{"compound": "Pb2SeTe", "space_group": "R-3m", "system": "-1.5% biaxial strain in the (0001) plane", "method": "PBEsol", "total energy per atom referenced to zero strain [meV atom⁻¹]": 2.989, "mean in-plane stress σ∥ (positive = tensile) [GPa]": -1.048}
{"compound": "orthorhombic BaS₂ (barium disulfide)", "space_group": "Immm", "method": "HSE06", "calculated direct band gap [eV]": 2.541}
{"compound": "tetragonal GaMg₂AgSe₄", "space_group": "I4̄2m", "method": "PBEsol", "single-crystal elastic constant C13 [GPa]": 46.22, "single-crystal elastic constant C33 [GPa]": 62.83, "single-crystal elastic constant C44 [GPa]": 21.86, "Poisson's ratio (Voigt–Reuss–Hill average)": 0.362, "speed of sound (longitudinal, polycrystalline) [km s⁻¹]": 4.094, "transverse elastic wave velocity in the polycrystal [km s⁻¹]": 1.905}
{"compound": "orthorhombic ordered Ga₀.₇₅Al₀.₂₅Sb", "space_group": "Amm2", "system": "-1.2% uniaxial strain along [001]", "method": "PBEsol", "cell volume per atom [Å3/atom]": 28.6}
{"compound": "monoclinic TlSbF₆ (thallium hexafluoroantimonate)", "space_group": "C2/m", "system": "+0.5% biaxial strain in the (001) plane", "method": "PBEsol", "static εr": 7.5}
{"compound": "orthorhombic CuRu₃", "space_group": "Pmmm", "method": "r²SCAN", "crystal density [g/cm³]": 11.62, "mean NN distance [Å]": 2.555, "unit-cell edge length a [Å]": 2.678, "unit-cell edge length b [Å]": 3.767, "c [Å]": 5.196, "average distance from the Ru site to its 12 nearest neighbors [Å]": 2.651}
{"compound": "tetragonal PdRuSc₂", "space_group": "P4/mmm", "method": "AM05", "remark": "doubtful", "near-Fermi-level density of states (DOS, window half-width ≈ 0.2 eV) [states/eV per atom]": 0.309}
{"compound": "monoclinic Pt₂SnHfSe₈", "space_group": "P2/m", "method": "LDA", "calculated E_gap [eV]": 0.23}
{"compound": "rhombohedral ordered PbHgSe₁.₅Te₀.₅", "space_group": "R3m", "method": "HSE06", "calculated E_gap [eV]": 0.77}
{"compound": "orthorhombic GaZnPdRh", "space_group": "Cmm2", "method": "optPBE-vdW", "near-Fermi-level density of states (DOS, window half-width ≈ 0.4 eV) [states/eV per atom]": 0.372}
{"compound": "orthorhombic Ta₂O₅ (tantalum pentoxide)", "space_group": "Cmmm", "system": "+1.8% shear strain between [100] and [010]", "method": "r²SCAN", "total energy per atom referenced to zero strain [meV atom⁻¹]": 0.204, "shear stress σs [GPa]": 0.263}
{"compound": "monoclinic Sn₂TiSe₆", "space_group": "C2/m", "method": "rVV10", "lowest zone-centre optic mode frequency (negative when imaginary) [cm-1]": -91.23}
{"compound": "rhombohedral CdSrAsI", "space_group": "R3̄m", "method": "LDA (VWN)", "directional harmonic mean hole mass ⟨1/mh*⟩⁻¹ [m_e]": 0.253}
{"compound": "orthorhombic InCr₂B₂", "space_group": "Cmmm", "method": "PET-OMat-S (machine-learned potential)", "bulk elastic modulus [GPa]": 163}
{"compound": "tetragonal NiPtIr₂", "space_group": "I4̄m2", "method": "r2SCAN+rVV10", "near-Fermi-level density of states (DOS, window half-width ≈ 0.2 eV) [states/eV per atom]": 1.105, "average electron speed at the Fermi level [10⁵ m/s]": 3.563}
{"compound": "rhombohedral Sn₃Mg₂S₃Se₂", "space_group": "R3̄m", "method": "PBEsol", "remark": "doubtful: the gap is so narrow that the bands may be crossed or inverted", "calculated direct band gap [eV]": 0.164}